MgZn3Zr4Rh4 [I4mm], -0.8% uniaxial strain along [001] | HSE06 | density of states within about 0.4 eV of the Fermi energy 0.448 states/eV per atom | E_strained − E_unstrained 0.376 meV per atom | uniaxial normal stress (compression negative) -1.047 GPa
ilmenite TiSnO3 | vdW-DF-cx | volume per atom 15.1 Å³/atom
NaMgAu2In2 [P-3m1] | AM05 (remark: doubtful: it includes the strain energy of another functional's geometry) | formation energy per atom -0.31 eV/atom
W2MoB2 [P4/mbm] | HSE06 | formation energy per atom -0.33 eV/atom
orthorhombic copper zinc silicon sulfide [No. 31], uniaxial strain ε = +0.75% along [001] | r2SCAN | largest Zn–ligand distance in the first coordination shell 2.366 Å | avg. transverse strain ε_T -0.180 %
trigonal GeSn10C [No. 156] | PBEsol | density of states within about 0.4 eV of the Fermi energy 0.200 states/eV per atom | isotropic shear modulus μ (Hill approximation) 19.92 GPa | modulus of elasticity (Hill average) 52.27 GPa | elastic constant C11 70.43 GPa | elastic constant C12 34.90 GPa | elastic constant C13 29.03 GPa
hexagonal V4SiC2P [No. 187] | r2SCAN | formation energy per atom -0.70 eV/atom
tetragonal In2S2Se [No. 109] | r2SCAN | direction-averaged optical dielectric constant 4.655 | orientationally averaged refractive index in the long-wavelength limit 2.158 | linear birefringence (e-ray index minus o-ray index) -0.056
tetragonal NiLaGe3 [No. 107] | PBEsol (remark: doubtful) | density of states within about 0.4 eV of the Fermi energy 0.281 states/eV per atom
Re2S2TeSe [Imm2] | PBEsol | incompressibility 88 GPa
orthorhombic PtMn5 [No. 65] | PBEsol (remark: doubtful) | lowest zone-centre optic mode frequency (negative when imaginary) 137.2 cm-1
orthorhombic Cs2P2SO5 [No. 44], under biaxial strain of -1% in the (001) plane | PBEsol (remark: without LO-TO splitting) | top zone-centre optical mode 1224 cm-1